Computed values

crystal & system & functional & remark & ionisation potential referenced to the lower of the two faces' vacuum levels [eV] & EA (higher-vacuum-level surface) [eV] & χ (surface with lower E$_{vac}$) [eV] & computed bandgap energy (counting any surface states) [eV] \\
\hline
slab model of the orthorhombic Pbcn Hf$_{0.5}$Zr$_{0.5}$O$_2$ (101) surface (free-standing, 8 cation layers) & indexed on a 4.9 × 5.7 × 5.2 Å cell, Hf and Zr in alternate planes, bare & r2SCAN+rVV10 & not checked against measurements; it may have no barrier to the lower form; only metastable; the k-mesh can miss a band edge & 6.84 & 2.53 & 2.46 & 4.37 \\